tetragonal MoO₅W (No. 107); DFT-PBE; energy of formation -1.9 eV/atom
SnSSe (P-3m1); DFT (LDA) (remark: doubtful: it includes the strain energy of another functional's geometry); energy of formation -0.4 eV/atom